First-principles data

## BN (F-43m), Cu on B's site
HSE06 hybrid DFT results
remark: this method missed its lab check on levels
E_ZPL (hole capture, initial charge -2): 3.74 eV
relaxation energy for hole capture in charge state -2: 0.44 eV
mean phonon energy ħω for hole capture at q = -2: 140 meV
Huang–Rhys factor (lower bound) for hole capture in the -2 charge state: 3.2
classical barrier for nonradiative hole capture in charge state -2: 6.13 eV
luminescence band maximum for radiative capture of a hole by the defect with charge -2: 3.29 eV

## bixbyite In2O3 (Ia-3), Ce on In's site, on the 24d site with 6 O neighbours at a mean 2.19 Å
r²SCAN with HSE06 band edges + a polaron self-interaction correction results
remark: not checked against measurements
E_ZPL (hole capture, initial charge 0): 2.05 eV
relaxation energy for hole capture in charge state 0: 0.63 eV
mean phonon energy ħω for hole capture at q = 0: 67 meV
Huang–Rhys factor (lower bound) for hole capture in the 0 charge state: 9.5
classical barrier for nonradiative hole capture in charge state 0: 0.79 eV
emission bandwidth at room temperature for hole capture by a center of charge 0: 0.52 eV

## MgAl2O4 spinel, magnesium-site iron (FeMg)
HSE06 hybrid DFT results
remark: this method missed its lab check on levels
ZPL (e⁻ capture at q = +1): 3.78 eV
E_rel (e⁻ capture at q = +1): 1.21 eV
average phonon energy for electron capture in charge state +1: 91 meV
lower bound to the Huang-Rhys S factor for electron capture at a centre in charge state +1: 13.3
classical barrier for nonradiative electron capture in the +1 charge state: 1.37 eV
Eem (radiative e⁻ capture, initial charge +1): 2.57 eV

## rutile MgF2 (P42/mnm, #136), magnesium-site molybdenum (MoMg)
r²SCAN with HSE06 band edges results
remark: an unsure finite-size correction
ZPL (e⁻ capture at q = +2): 6.80 eV
E_rel (e⁻ capture at q = +2): 1.64 eV
average phonon energy for electron capture in charge state +2: 73 meV
lower bound to the Huang-Rhys S factor for electron capture at a centre in charge state +2: 22.5
classical barrier for nonradiative electron capture in the +2 charge state: 4.06 eV
emission FWHM at room temperature for electron capture in charge state +2: 0.86 eV

## monoclinic ZrO2 (P21/c, #14), potassium in an interstitial position (K_i)
DD-RSH-CAM results
remark: a lower state may be missing; the carriers may be the host's own; this method missed its lab check on levels
E_ZPL (hole capture, initial charge 0): 5.53 eV
relaxation energy for hole capture in charge state 0: 0.77 eV
mean phonon energy ħω for hole capture at q = 0: 73 meV
Huang–Rhys factor (lower bound) for hole capture in the 0 charge state: 10.6
classical barrier for nonradiative hole capture in charge state 0: 7.36 eV
luminescence band maximum for radiative capture of a hole by the defect with charge 0: 4.76 eV

## cubic GaAs, gallium-site gold (AuGa)
HSE06 hybrid DFT results
E_ZPL (hole capture, initial charge -2): 0.81 eV
relaxation energy for hole capture in charge state -2: 0.13 eV
mean phonon energy ħω for hole capture at q = -2: 24 meV
Huang–Rhys factor (lower bound) for hole capture in the -2 charge state: 5.4
classical barrier for nonradiative hole capture in charge state -2: 0.86 eV
luminescence band maximum for radiative capture of a hole by the defect with charge -2: 0.67 eV

## Ta3N5 (Cmcm), interstitial Co
HSE06 hybrid DFT results
remark: a lower state may be missing; this method missed its lab check on levels
E_ZPL (hole capture, initial charge +1): 1.67 eV
relaxation energy for hole capture in charge state +1: 1.08 eV

## 2H-WS2 (P63/mmc, #194), tungsten-site aluminum (AlW)
HSE06 hybrid DFT results
remark: a lower state may be missing; not checked against measurements
ZPL (e⁻ capture at q = 0): 1.26 eV
E_rel (e⁻ capture at q = 0): 0.06 eV
Eem (radiative e⁻ capture, initial charge 0): 1.20 eV
emission FWHM at room temperature for electron capture in charge state 0: 0.13 eV